r2SCAN meta-GGA predicts that the gallium ruthenium oxide GaRuO<sub>4</sub> (#14) has an elastic constant (C11) of 337 GPa, an elastic constant (C12) of 183 GPa, an elastic constant (C13) of 154 GPa, an elastic constant (C22) of 259 GPa, an elastic constant (C23) of 186 GPa and an elastic constant (C33) of 415 GPa.